Simulation summary

## gas-phase oxidative addition Rh(MeCp) + H2O → RhH(MeCp)(OH)
r²SCAN-D4//ωB97X-D3(BJ) results
remark: the same calculation in ωB97M-V missed its lab check on activation energies
ΔH‡(298 K) relative to separated reactants on the singlet surface: -21.6 kJ mol⁻¹